Computed values

a single In adatom at a close-packed step of fcc Co(100) was studied in RPBE, where its distance to the closest Co atom at the foot of the step equals 2.70 Å, its q_Bader at the step foot equals 0.25 e and its magnitude of the Hirshfeld spin moment at the step's foot equals 0.11 μB.